{"compound": "YGe₂SbTe₅", "space_group": "P3m1", "method": "rev-vdW-DF2", "direction-averaged hole mass mh (harmonic mean) [m0]": 0.169}
{"compound": "scheelite-type hafnium germanate", "system": "shear strain of +2.25% between the [100] and [001] directions", "method": "optB88-vdW", "remark": "doubtful", "direction-averaged hole mass mh (harmonic mean) [m0]": 1.447}
{"compound": "H₂SiMoO₆", "space_group": "R3̄", "method": "DFT (PBE)", "direction-averaged hole mass mh (harmonic mean) [m0]": 0.902}
{"compound": "ZnLaPO", "space_group": "P4/nmm", "system": "(100) biaxial strain, ε = +1%", "method": "PW91", "direction-averaged hole mass mh (harmonic mean) [m0]": 0.416, "total energy per atom referenced to zero strain [meV/atom]": 1.787, "mean in-plane stress σ∥ (positive = tensile) [GPa]": 1.569}
{"compound": "NaLiSc2Hf4O12", "space_group": "Pm", "method": "DFT (PBEsol)", "remark": "doubtful", "direction-averaged hole mass mh (harmonic mean) [m0]": 1.143}
{"compound": "Al₂PAs", "space_group": "R3m", "method": "DFT (PBE)", "direction-averaged hole mass mh (harmonic mean) [m0]": 0.281}
{"compound": "M'-type lutetium orthotantalate", "method": "DFT (PBE)", "direction-averaged hole mass mh (harmonic mean) [m0]": 1.967}
{"compound": "Sn₃GeO₈", "space_group": "Immm", "system": "(100) biaxial strain, ε = +1.5%", "method": "DFT (PBEsol)", "direction-averaged hole mass mh (harmonic mean) [m0]": 1.409, "total energy per atom referenced to zero strain [meV/atom]": 4.289, "mean in-plane stress σ∥ (positive = tensile) [GPa]": 4.207}
{"compound": "Ti₃N₂O₃", "space_group": "Cmc2₁", "system": "(001) biaxial strain, ε = +2.4%", "method": "DFT (PBE)", "direction-averaged hole mass mh (harmonic mean) [m0]": 1.477, "total energy per atom referenced to zero strain [meV/atom]": 14.83, "mean in-plane stress σ∥ (positive = tensile) [GPa]": 8.255}
{"compound": "WCs₄TeO₆", "space_group": "P3", "system": "shear strain of +4.5% between the [11̄00] and [112̄0] directions", "method": "DFT (PBE)", "remark": "doubtful", "direction-averaged hole mass mh (harmonic mean) [m0]": 1.282}
{"compound": "Sn₂PbBaO₆", "space_group": "P4/mmm", "system": "uniaxial strain ∥ [001]: +1%, transverse dimensions constant", "method": "WC", "remark": "doubtful", "direction-averaged hole mass mh (harmonic mean) [m0]": 1.512}
{"compound": "Ti₂PbSrO₆", "space_group": "P4/mmm", "method": "optB88-vdW", "remark": "doubtful", "direction-averaged hole mass mh (harmonic mean) [m0]": 1.458}
{"compound": "BeHgCdTe₃", "space_group": "P3m1", "system": "+0.75% uniaxial strain parallel to [11̄00]", "method": "RPBE", "direction-averaged hole mass mh (harmonic mean) [m0]": 0.160}
{"compound": "ZrHf₃O₈", "space_group": "P4̄2m", "system": "-3% uniaxial strain parallel to [001]", "method": "r2SCAN meta-GGA", "remark": "doubtful: two programs disagree under PBEsol", "direction-averaged hole mass mh (harmonic mean) [m0]": 1.766, "total energy per atom referenced to zero strain [meV/atom]": 10.29, "tension-positive uniaxial stress [GPa]": -10.30}
{"compound": "Pb₆SSe₃Te₂", "space_group": "Pm", "system": "+3% uniaxial strain parallel to [001]", "method": "LAK", "direction-averaged hole mass mh (harmonic mean) [m0]": 0.142}
{"compound": "molybdenum(IV) telluride (MoTe₂)", "system": "isolated sheet, ΔL/L0 = +1.6% along the in-plane direction orthogonal to a shortest lattice vector, other dimensions clamped", "method": "DFT (PBEsol)", "direction-averaged hole mass mh (harmonic mean) [m0]": 0.663, "total energy per atom referenced to zero strain [meV/atom]": 2.355, "uniaxial membrane stress (negative in compression) [N/m]": 1.388}
{"compound": "SiGe₅N₈", "space_group": "Pm", "system": "-3% biaxial strain parallel to (010), zero out-of-plane strain", "method": "DFT (PBEsol)", "remark": "doubtful", "direction-averaged hole mass mh (harmonic mean) [m0]": 1.706, "total energy per atom referenced to zero strain [meV/atom]": 33.82}
{"compound": "Lu₂MgO₄", "space_group": "I4/mmm", "system": "lattice fixed to that of MgSc₂O₄", "method": "DFT (PBEsol)", "direction-averaged hole mass mh (harmonic mean) [m0]": 1.206}
{"compound": "Si₅GeN₈", "space_group": "Pm", "system": "(001) biaxial strain, ε = -1.5%", "method": "GFN1-xTB (tight binding)", "direction-averaged hole mass mh (harmonic mean) [m0]": 1.901, "total energy per atom referenced to zero strain [meV/atom]": 5.310, "mean in-plane stress σ∥ (positive = tensile) [GPa]": -4.958}
{"compound": "HgRb₂F₄", "space_group": "I4/mmm", "system": "2 GPa", "method": "PBE+D4", "direction-averaged hole mass mh (harmonic mean) [m0]": 0.795}
{"compound": "SnHfSe₄", "space_group": "P3̄m1", "system": "(0001) biaxial strain, ε = -0.8%", "method": "optB88-vdW", "direction-averaged hole mass mh (harmonic mean) [m0]": 0.274}
{"compound": "SnCdO₂", "space_group": "P2₁/m", "system": "8 GPa", "method": "r2SCAN meta-GGA", "remark": "doubtful: the gap is so narrow that the bands may be inverted", "direction-averaged hole mass mh (harmonic mean) [m0]": 0.608}
{"compound": "K₆O₂BrI", "space_group": "P4/mmm", "method": "DFT-LDA", "direction-averaged hole mass mh (harmonic mean) [m0]": 1.161}
{"compound": "HfFe₂BaO₆", "space_group": "R3", "system": "-3.6% biaxial strain parallel to (0001), zero out-of-plane strain", "method": "DFT (PBEsol)", "remark": "doubtful", "direction-averaged hole mass mh (harmonic mean) [m0]": 2.499}